DFT results

Calculations on PbCl2F (space group I4/mmm) with HSEsol (remark: doubtful: it includes the strain energy of another functional's geometry) yield an E_mix (ref. PbF3 and PbCl3, both Fm-3m) of -7.741 meV/atom.